DFT results

| formula | space group | experiment | theory | bulk modulus [GPa] |
|---|---|---|---|---|
| NiTe | R3m | NiTe (P63/mmc): bulk modulus = 103 GPa | DFT (r2SCAN) | 92 |